Simulation summary

| formula | system | theory | remark | weakest principal silicon-29 hyperfine coupling [MHz] | ²⁹Si principal hyperfine coupling constant (intermediate in magnitude) [MHz] | largest-magnitude principal component of A(²⁹Si) [MHz] |
|---|---|---|---|---|---|---|
| Si (elemental silicon) | Ge_Si-Si_i associate, charge +1, spin 1/2, about Cs symmetry, nucleus: Si with 5 Si at 2.35 to 2.47 Å, 2.41 Å from the atom with the most spin, mean of 2 alike | HSE06 hybrid DFT | this charge is never the stable one; the isotropic part lacks core polarization | -37.5 | -38.0 | -47.4 |